HSE06 ΔSCF run on pseudomorphic Al0.25Ga0.75N on GaN(0001), Ga atom (bonded to 4 N at 1.95 to 1.96 Å; 1.0 Å into the GaN from the interface at the Ga face (0001) of GaN) in a stack (remark: atoms' shifts narrowly missed their lab check; one small model of the interface; the alloy is an ordered stand-in) finished: gallium 2p binding energy minus its average over the interior of the GaN = 0.06 eV
r²SCAN+rVV10 run on polar orthorhombic Hf0.5Zr0.5O2 whose cation sites are 6.25% Al and 6.25% Ga, with 3.12% of the O sites vacant to compensate, stress-free, Hf14Zr14Al2Ga2O62 SQS supercell, one configuration (remark: the polar phase is strongly distorted) finished: ⟨ε^S⟩, static relative permittivity = 23.9, static dielectric tensor component ε11 at fixed strain, with 1 along the long axis a = 19.8, κ along b (static, fixed strain) = 24.7, static dielectric constant along the polar c axis at fixed strain = 27.2
optB88-vdW//r²SCAN+rVV10 run on hydroxylated m-ZrO2(-111) surface (4.5 bridging OH/nm²), reaction Hf(MeCp)2Me(OMe) → Hf(MeCp)2(OMe)* + Me* (Hf(MeCp)2Me(OMe) = methoxo(methyl)bis(methylcyclopentadienyl)hafnium), 1.33 nm² surface unit cell (remark: r2SCAN+rVV10 missed its lab check on barriers) finished: ETS relative to the separated reactants = -0.57 eV
PBE0-D3(BJ) run on gaseous ZnCl(NSi2H6), NSi2H6: disilylamido finished: permanent dipole moment = 0.99 D, E_HOMO = -7.72 eV, calculated HOMO–LUMO gap = 6.24 eV, ZPVE = 150.7 kJ/mol, standard molar entropy at 298 K = 398 J/(mol K), calculated harmonic wavenumber of the strongest IR absorption band = 945 cm⁻¹
r²SCAN+rVV10 on rescaled rev-vdW-DF2 geometries run on P in place of one Si atom in the top plane of the Si-terminated tetragonal WSi2(112) surface (remark: the same calculation in rev-vdW-DF2 missed its lab check on pure metals) finished: E_subst for P replacing Si, with μ(P) = E(PH3, gas) − (3/2)E(H2, gas) and μ(Si) = E(solid Si) per atom = -0.59 eV, segregation energy relative to the equivalent site 4.4 Å below the surface (negative if this site is favored) = -0.53 eV
B2GP-PLYP-D3(BJ)//ωB97X-D3(BJ) run on the gas-phase dissociative electron attachment e⁻ + PtI → Pt + I⁻ (remark: not checked against measurements; includes a large, rough spin-orbit shift; a ground state's spin is unsure) finished: thermochemical threshold at 0 K = -0.37 eV
HSE06 (partly with r²SCAN force constants) + T-matrix and Boltzmann transport run on 4H-SiC, As_Si, 4H polytype, quasicubic silicon site, +1 charge state, defect density 1 × 10²⁰ cm⁻³, without phonon-electron scattering (remark: the same calculation in r2SCAN missed its lab check on dopants that give free carriers; the defect's scattering is probably a little low) finished: in-plane (⊥ c) lattice thermal conductivity at 300 K = 254 W m-1 K-1, κL ∥ c at 300 K = 223 W m-1 K-1
r2SCAN run on amorphous Ga-Zn oxide (Ga:Zn = 1:1), Zn atom (bonded to 4 O at 1.87 to 2.11 Å), defect-free, quenched sample 2 (remark: such values missed their lab check; a learned potential made the glass) finished: C_Q(⁶⁷Zn) = -24.9 MHz, asymmetry parameter of the nuclear quadrupole interaction = 0.61
HSE06 on r²SCAN geometries run on a-GaZnO (Ga:Zn = 2:1), O atom (bonded to 2 Ga and 2 Zn at 1.86 to 2.06 Å), sample 2, generated by quenching, no defect introduced (remark: such values missed their lab check; a learned potential made the glass; the sign means little, as η is near 1) finished: C_Q(¹⁷O) = -2.62 MHz
r²SCAN+rVV10 run on free-standing (0001) film of 4 cation layers cut from hexagonal (P-3m1) La2O3, Miller indices referred to a 3.9 × 3.9 × 6.1 Å cell, 2×2 surface cell, 5 H2O adsorbed per 53 Å² cell on each surface (remark: not checked against measurements; the film left that phase as it relaxed, and what it became depends on the search; the phase may yet survive in DFT) finished: excess stress per surface in the direction of the 7.86 Å cell edge (positive values tensile) = -1.52 N/m, excess stress per surface transverse to the 7.86 Å cell edge (positive values tensile) = -1.12 N/m, abs. excess shear stress (per face, along the 7.86 Å cell axis) = 0.02 N/m
harmonic transition-state theory on r²SCAN+rVV10//rev-vdW-DF2 run on elementary step SiBrCl3* + * → SiCl3* + Br* on C54-TiSi2(111) with Si termination (remark: the same calculation in rev-vdW-DF2 missed its lab check on barriers) finished: lg(k_fwd/s⁻¹) at 200 °C = 6.6, lg(k_fwd/s⁻¹) at 300 °C = 7.6, lg(k_fwd/s⁻¹) at 400 °C = 8.4, lg(k_rev/s⁻¹) at 300 °C, site-normalised, unit coverages = 0.3, log10 of the reactive sticking probability at 300 °C = -5.7
RPBE//rev-vdW-DF2 run on the reaction RhH(PF3)3* → RhH(PF3)2* + PF3* on Rh(111) (remark: this method puts whole depositions too far uphill; a bond is so stretched that an adsorbate may be little more than its pieces; a ligand is bound by another atom than usual) finished: surface reaction energy ΔE, each adsorbate in its own cell = -0.65 eV
scalar-relativistic Hartree-Fock run on isolated system of one neutral germanium atom and one neutral silver atom, zero of energy at infinitely separated atoms, lowest electronic state obtained (remark: not checked against measurements) finished: interaction energy ΔE_int at 2.2 Å = 0.073 eV
rev-vdW-DF2//r²SCAN+rVV10 run on O3 on fluorinated anatase TiO2(101), 5.2 terminal + 5.2 bridging F per nm², non-dissociative adsorption, θ = 0.86 nm⁻² (remark: not checked against measurements) finished: adsorption energy E_ads (negative = exothermic) = -0.15 eV
scalar-relativistic r²SCAN run on isolated system of one neutral cobalt atom and one neutral cesium atom, lowest electronic state found, classical scattering, repulsive part of the potential, vs. center-of-mass energy (remark: not checked against measurements) finished: diffusion cross section at 100 eV = 4.23 Å², diffusion cross section at 300 eV = 2.74 Å², diffusion cross section at 1000 eV = 1.54 Å², diffusion cross section at 3000 eV = 0.814 Å²
r²SCAN + a Boltzmann size-effect model run on MgAlSi (space group Pnma, no. 62), single-crystalline, (110) top surface, in-plane current with I ⟂ [1-10], specularity parameter p = 0 at all surfaces (remark: not checked against measurements; its bulk resistivity comes from a calculation that missed its lab check) finished: square-wire resistivity at 295 K and 5 nm linewidth = 34.6 μΩ-cm, square-wire resistivity at 295 K and 10 nm linewidth = 23.1 μΩ-cm, square-wire resistivity at 295 K and 20 nm linewidth = 16.8 μΩ-cm
ωB97M-V/C-PCM//B3LYP-D4 with no outer waters run on the aqueous half-reaction [RuF3(OH)2(H2O)]⁻ + H⁺ + e⁻ ⇌ [RuF3(OH)(H2O)2]⁻ (remark: the same calculation in ωB97M-V/SMD missed its lab check) finished: E⁰ vs. standard hydrogen electrode = 0.64 V
rev-vdW-DF2 on r²SCAN+rVV10 geometries run on one Ga atom on free-standing monolayer 1T-PtS2 with two S vacancies, one in each face and as close as they can be (remark: not checked against measurements; the empty opening is metastable; a trap on the path costs more to leave; leaving the opening costs more) finished: through-sheet diffusion barrier from where the atom lands = 1.14 eV
r²SCAN + Landauer transport run on Σ39 (752)[-111] symmetric tilt grain boundary in bcc Mo (remark: this method missed its lab check) finished: specific resistance (resistance × area) = 0.800 fΩ m², average electron reflection coefficient = 48.7 %, Landauer conductance per unit area = 0.6085 ×10¹⁵ S/m²
HSE06 (relaxed in HSE06) run on hydrogen-occupied oxygen vacancy (one H) in a-In-Ga-Zn-O, metal atomic ratio In:Ga:Zn = 10:1:1 (remark: a learned potential made the glass; not checked against measurements; leaves out levels buried in the valence band; some of its traps are shallow in r2SCAN, and may ionise in a larger cell) finished: inter-site standard deviation of the occupied defect-state Kohn-Sham eigenvalue, charge -1 = 0.22 eV
r²SCAN+rVV10 run on unsupported 5-cation-layer Hf0.5Zr0.5O2 (-111) slab cleaved from the monoclinic P21/c phase, Hf and Zr ordered on alternate planes, bare slab biaxially strained by +3% (remark: not checked against measurements) finished: interlayer spacing between cation layers 1 and 2 (numbered from the surface, averaged over both faces) = 3.094 Å, interlayer spacing between cation layers 2 and 3 (numbered from the surface, averaged over both faces) = 3.080 Å
LAK on r²SCAN geometries run on InGaZnO4 (amorphous, quench rate = 3 K/ps), H atom (neighbours Zn at 1.64 Å (which has 3 O), Zn at 1.76 Å (4 O); nearest O at 2.54 and 2.66 Å) at interstitial H (charge -1; as H on metal; nearest metals Zn at 1.6 Å, Zn at 1.8 Å, Ga at 2.8 Å, Ga at 3.0 Å and In at 3.1 Å) (remark: such values missed their lab check, which had only other elements; a learned potential made the glass; usually not the lowest form at this charge) finished: ²H QCC (C_Q) = -0.043 MHz, asymmetry parameter of the nuclear quadrupole interaction = 0.87
HSE06-D3//r²SCAN+rVV10 run on SiF4 on the Si(100)-(2×1):F surface, one F on every dimer atom, non-dissociative adsorption, θ = 0.85 nm⁻² (remark: not checked against measurements) finished: adsorption energy E_ads (negative = exothermic) = -0.34 eV
ωB97M-V without VV10//ωB97X-D3(BJ) run on gaseous ZnH2, name: zinc dihydride finished: total dipole moment = 0.00 D